DFT results

Task: estimate the r2SCAN result for KNiAu₃(CN)₆ (P312).
Answer: gap slope with pressure -342 meV/GPa, calculated gap slope with log volume 6.24 eV, calculated least direct gap slope with log volume 6.24 eV, log moment slope with log volume 0.03 and hydrostatic bulk modulus 18.2 GPa

Task: estimate the r2SCAN result for ordered Mg₀.₂₅Zn₀.₇₅S (Pm).
Answer: gap slope with pressure 60.6 meV/GPa, calculated gap slope with log volume -4.40 eV, calculated least direct gap slope with log volume -4.40 eV and hydrostatic bulk modulus 72.7 GPa

Q: What does r2SCAN give for Na2O2 (P-62m)?
A: The gap slope with pressure is 34.3 meV/GPa, the calculated gap slope with log volume is -1.97 eV, the calculated least direct gap slope with log volume is -2.73 eV and the hydrostatic bulk modulus is 57.4 GPa.

Q: What does r2SCAN give for LiMg₄Os₂H₁₃ (P6₃/mmc)?
A: The gap slope with pressure is 18.1 meV/GPa, the calculated gap slope with log volume is -1.24 eV, the calculated least direct gap slope with log volume is -1.24 eV and the hydrostatic bulk modulus is 68.4 GPa.

Q: What does r2SCAN give for Sr₂Sn (Pnma)?
A: The gap slope with pressure is -89.3 meV/GPa, the calculated gap slope with log volume is 2.33 eV, the calculated least direct gap slope with log volume is 2.33 eV and the hydrostatic bulk modulus is 26.1 GPa.

Q: What does r2SCAN+rVV10 give for Sc₂Se₃ (P2₁/m)?
A: The gap slope with pressure is -79.0 meV/GPa, the calculated gap slope with log volume is 3.71 eV, the calculated least direct gap slope with log volume is 3.67 eV and the hydrostatic bulk modulus is 47.0 GPa.

Task: estimate the r2SCAN+rVV10 result for AgInTeS (I2₁2₁2₁).
Answer: gap slope with pressure 56.1 meV/GPa, calculated gap slope with log volume -2.71 eV, calculated least direct gap slope with log volume -2.71 eV and hydrostatic bulk modulus 48.3 GPa

Q: What does r2SCAN give for AgPdO(PO₄) (P1̄)?
A: The gap slope with pressure is -4.5 meV/GPa, the calculated gap slope with log volume is 0.43 eV, the calculated least direct gap slope with log volume is 0.71 eV, the log moment slope with log volume is 0.36 and the hydrostatic bulk modulus is 94.4 GPa.

Task: estimate the r2SCAN result for LaAg(CO₃)₂ (C2/c).
Answer: gap slope with pressure 9.9 meV/GPa, calculated gap slope with log volume -0.36 eV, calculated least direct gap slope with log volume -0.09 eV and hydrostatic bulk modulus 36.4 GPa

Task: estimate the r2SCAN+rVV10 result for BiCuTe₂ (Pnma).
Answer: gap slope with pressure -25.3 meV/GPa, calculated gap slope with log volume 1.04 eV, calculated least direct gap slope with log volume -0.27 eV and hydrostatic bulk modulus 41.3 GPa

Q: What does r2SCAN give for CaSnN2 (Pna21)?
A: The gap slope with pressure is 24.0 meV/GPa, the calculated gap slope with log volume is -2.26 eV, the calculated least direct gap slope with log volume is -2.26 eV and the hydrostatic bulk modulus is 93.9 GPa.

Task: estimate the r2SCAN result for Ca₃Mg₂Cu₂As₄ (P3̄m1).
Answer: gap slope with pressure -20.1 meV/GPa, calculated gap slope with log volume 1.23 eV, calculated least direct gap slope with log volume -4.84 eV and hydrostatic bulk modulus 61.2 GPa